{"formula": "interstitial C near the interface of SiO2 on the polar faces of 4H-SiC (model 3)", "case": "3.6 Å into the 4H-SiC from interface 2, the C face, (000-1), of 4H-SiC against SiO2, bonded to 1 C + 3 Si at charge +2, bonded to 1 C + 3 Si at charge -2", "xc": "HSE06", "remark": "one site in one model; includes a wider rearrangement of the stack; not converged with the cell's size; its depth differs with its charge; this method missed its lab check", "transition level above valence band of 4H-SiC (-1/-2) [eV]": 2.48, "transition level below conduction band of 4H-SiC (-1/-2) [eV]": 0.66, "transition level above valence band of amorphous SiO2 (-1/-2) [eV]": 5.17, "transition level below conduction band of amorphous SiO2 (-1/-2) [eV]": 2.31}
{"formula": "interstitial carbon near the 4H-SiC(0001)/Al2O3 interface", "case": "5.4 Å into 4H-SiC from interface 2, C face (000-1) of 4H-SiC against Al2O3, bonded to 1 C + 2 Si at charge +2 and to 4 Si at charge -2", "xc": "HSE06", "remark": "one site in one model; its depth differs with its charge; this method missed its lab check", "transition level above valence band of 4H-SiC (+2/+1) [eV]": 0.84, "transition level below conduction band of 4H-SiC (+2/+1) [eV]": 2.30, "transition level above valence band of amorphous Al2O3 (+2/+1) [eV]": 3.40, "transition level below conduction band of amorphous Al2O3 (+2/+1) [eV]": 2.04, "transition level above valence band of 4H-SiC (0/-1) [eV]": 2.62, "transition level below conduction band of 4H-SiC (0/-1) [eV]": 0.52}